1. chalcopyrite CaGeN$_2$(110) surface, 5.7 Å thick: DFT (PBEsol) calculated smallest direct gap 1.831 eV
2. Cu$_4$Zn(110) surface [I4/m, #87], 12.3 Å thick: PET-MAD-S 1.6 (machine-learned potential) surface energy γ 1.93 J m⁻²
3. SrCaGe [Pnma, #62]: PET-OMat-S (machine-learned potential) heat of formation -0.61 eV/atom
4. AuCuIn$_2$O$_4$ [C2/m, #12]: DFT (PBEsol) cell volume per atom 14.0 Å³/atom
5. Mg$_3$Sn(0001) surface [P6$_3$/mmc, #194], 15.6 Å thick: DFT (PBE) (remark: doubtful) average DOS within approximately ±0.2 eV of the Fermi level 0.387 states/eV per atom
6. ordered Mg$_{0.5}$Zn$_{0.5}$O [P3m1, #156], neutral Zn-site vacancy (V$_{\mathrm{Zn}}$) (site 2 of 3), supercell of 36 atoms: DFT (PBEsol) average outward movement of the atoms coordinating the defect site 0.303 Å, largest atomic shift in the host crystal 0.437 Å
7. ordered PbSe$_{0.8}$Te$_{0.2}$ [R$\bar{3}$m, #166]: DFT-LDA (remark: doubtful: the gap is so narrow that the bands may be inverted) direction-averaged hole mass m$_h$ (harmonic mean) 0.087 mₑ
8. CoCuSi$_4$(11$\bar{2}$0) surface [R$\bar{3}$m, #166], 3.8 Å thick: DFT (PBEsol) workfunction 4.60 eV
9. CdO [F-43m], (110) surface, 5.5 Å film: DFT (PBEsol) valence band maximum below the vacuum level 5.62 eV
10. L11 PtCu [R-3m], (10-10) surface, 3.9 Å film: DFT (PBEsol) average DOS within approximately ±0.2 eV of the Fermi level 0.851 states/eV per atom
11. CsCNS(100) surface [Pnma, #62], 11.9 Å thick: revTPSS (remark: doubtful: it includes the strain energy of another functional's geometry) surface energy γ 0.08 J m⁻²
12. CdTe(110) surface, 6.9 Å thick: DFT (PBE) electron affinity (EA) 3.49 eV [measured: CdTe (cubic, F-43m): electron affinity 4.28 eV]
13. CdZnSSe [P3m1, #156], substitutional In impurity at the Cd site (In$_{\mathrm{Cd}}$) (site 1 of 3), substituted fraction x = 1/9: DFT-LDA (remark: doubtful) c-axis length 19.82 Å
14. AlGa$_5$P$_2$As$_4$ [P1, #1]: DFT (r2SCAN) direction-averaged hole mass m$_h$ (harmonic mean) 0.187 mₑ
15. RuCoAl [I4mm, #107]: DFT (PBE) magnetization M 0.71 Bohr magnetons per atom
16. In2PSb [R3m]: WC average DOS within approximately ±0.4 eV of the Fermi level 0.071 states/eV per atom
17. Na$_4$H$_3$F(110) surface [P4/mmm, #123], 12.0 Å thick: HSE06@PBE calculated smallest direct gap 4.392 eV
18. MoSeTe [P-6m2]: DFT (PBE) calculated width of the largest electronic gap close to E$_F$ 0.571 eV, calculated HOMO-LUMO gap 0.571 eV
19. Sn3Se2Te [Immm], (100) surface, 4.4 Å film: hybrid DFT (HSE06) electron affinity (EA) 3.46 eV
20. Li$_2$Mg [Cmcm, #63], neutral antisite Li on the Mg sublattice (Li$_{\mathrm{Mg}}$), supercell of 36 atoms: DFT (PBE) average DOS within approximately ±0.4 eV of the Fermi level 0.487 states/eV per atom
21. SnGeNBr, sheet: DFT (PBE) heat of formation -0.09 eV/atom
22. galena (PbS) [Fm-3m], (001) surface, 11.8 Å film: HSE06@PBE valence band maximum below the vacuum level 4.64 eV [measured: PbS (Fm-3m): ionisation energy 5 eV (photoemission threshold)]
23. diamond cubic Si [Fd-3m], (001) surface, 6.8 Å film, hydrogen-capped: SCAN (remark: doubtful: it includes the strain energy of another functional's geometry) E$_{surf}$ with the bulk solid and H$_2$ molecules as reference states 0.440 J m⁻²
24. rutile SnO$_2$(001) surface [P4$_2$/mnm, #136], 4.8 Å thick: HSE06@PBE calculated bandgap energy 2.05 eV [measured: SnO2 (P42/mnm): band gap 3.6 eV (n-type)]
25. Ga$_3$AlIn$_2$N$_6$ [P31m, #157]: DFT (PBEsol) (remark: doubtful) relative permittivity ε$_r$ (electronic contribution, averaged over directions) 6.498, direction-averaged n(0) 2.549
26. rock-salt SrS: r²SCAN+D3(BJ) direction-averaged hole mass m$_h$ (harmonic mean) 0.552 mₑ
27. In3PAsSb [P3m1], (11-20) surface, 4.4 Å film: HSE03 calculated bandgap energy 1.93 eV
28. CuPt-ordered In$_{0.5}$Ga$_{0.5}$Sb [R3m, #160], substitutional Si impurity at the In site (Si$_{\mathrm{In}}$), substituted fraction x = 1/7: RPBE (remark: doubtful) substitution energy E$_{sub}$ 0.79 eV
29. TiCo$_3$Al$_2$ [Pmma, #51], neutral Al-site vacancy (V$_{\mathrm{Al}}$) (site 1 of 2), supercell of 24 atoms: DFT (PBE) average DOS within approximately ±0.4 eV of the Fermi level 0.503 states/eV per atom
30. hcp Tl: DFT (PBEsol) a 3.482 Å, c-axis length 5.473 Å [measured: a = 3.45, c = 5.52 Å (hcp, phase stable below 230 C)]
31. ordered MoAs$_{0.5}$P$_{0.5}$(100) surface [Pmn2$_1$, #31], 6.6 Å thick: DFT (r2SCAN) (remark: doubtful: it includes the strain energy of another functional's geometry) surface energy γ 1.83 J m⁻²
32. Sn2S3Se [P3m1], Ga substituting for Sn (next to 6 S), under +1% of biaxial strain in the (0001) plane, 1 in 8: DFT-LDA substitution energy E$_{sub}$ 0.42 eV